DFT results

Formula & Case & Functional & Remark & Result \\
\hline
a-GaZnO (Ga:Zn = 5:1) & Ga atom (bonded to 5 O; 3.52 Å from the defect) at an O vacancy holding one H (charge -1; as H on metal; the missing O was bonded to 2 Ga and 1 Zn; nearest metals Ga at 1.4 Å, Ga at 1.8 Å, Zn at 2.8 Å, Ga at 3.2 Å and Ga at 3.3 Å) & LAK on r2SCAN geometries & such values missed their lab check; a learned potential made the glass; metals trap two of the electrons & nuclear quadrupole coupling constant C_Q of ⁷¹Ga -14.0 MHz \\
(CH3)2NNH2/Rh(111) precovered with hfac at a density of 1.3 nm⁻² & 1.57 nm² cell, hfac: hexafluoroacetylacetonate & rev-vdW-DF2 & this method missed its lab check on clean surfaces; the clean surface's cell may differ in width & coverage-induced change in adsorption energy from the clean surface (positive if weaker) -0.49 eV \\